At the r2SCAN level, Pt₉Cu₃B₅ (P-62m) shows a CIELAB lightness of 78, a CIELAB a* of 3, a color parameter b* of 8 and a chroma C* of 8.

According to r2SCAN, Sc₂Mg₂Cu₂AgZn (P-4m2) has a CIELAB lightness of 74, a CIELAB a* of 6, a color parameter b* of 9 and a chroma C* of 11.

At the r2SCAN level, Sr₂AgZn₃ (Imm2) shows a CIELAB lightness of 85, a CIELAB a* of 0.00, a color parameter b* of -2 and a chroma C* of 2.

At the r2SCAN level, Ag₅Zn₆Al (Immm) shows a CIELAB lightness of 89, a CIELAB a* of 1, a color parameter b* of 1 and a chroma C* of 2.

According to r2SCAN, MgPtGe (F-43m) has a CIELAB lightness of 90, a CIELAB a* of -6, a color parameter b* of 34 and a chroma C* of 35.

At the r2SCAN level, Zr₄TaIn₃ (I4/mmm) shows a CIELAB lightness of 80, a CIELAB a* of -1, a color parameter b* of 4 and a chroma C* of 5.

According to r2SCAN, LaV₂Al₂₀ (Fd-3m) has a CIELAB lightness of 85, a CIELAB a* of -1, a color parameter b* of 4 and a chroma C* of 4.

At the r2SCAN level, BaZnIn₃ (I4mm) shows a CIELAB lightness of 80, a CIELAB a* of 2, a color parameter b* of -5 and a chroma C* of 6.

According to r2SCAN, Co₃InN (Pm-3m) has a CIELAB lightness of 74, a CIELAB a* of 3, a color parameter b* of 8 and a chroma C* of 8.

According to r2SCAN, ZrNi₂Al₅ (I4/mmm) has a CIELAB lightness of 76, a CIELAB a* of 0.00, a color parameter b* of 3 and a chroma C* of 3.

According to r2SCAN, Sc6Sn2ON (Fm-3m) has a CIELAB lightness of 63, a CIELAB a* of 1, a color parameter b* of -2 and a chroma C* of 3.

At the r2SCAN level, SrZn₂In₃ (C2/m) shows a CIELAB lightness of 86, a CIELAB a* of 0.00, a color parameter b* of 1 and a chroma C* of 1.

According to r2SCAN, Hf₂Al₆Ge (C2/m) has a CIELAB lightness of 83, a CIELAB a* of 0.00, a color parameter b* of -1 and a chroma C* of 1.

At the r2SCAN level, BaIn2 (Imma) shows a CIELAB lightness of 82, a CIELAB a* of 0.00, a color parameter b* of -2 and a chroma C* of 2.

According to r2SCAN, SbP₅ (P2₁/m) has a CIELAB lightness of 76, a CIELAB a* of 0.00, a color parameter b* of 1 and a chroma C* of 1.

According to r2SCAN, TmNiGa (Pnma) has a CIELAB lightness of 79, a CIELAB a* of 1, a color parameter b* of 8 and a chroma C* of 8.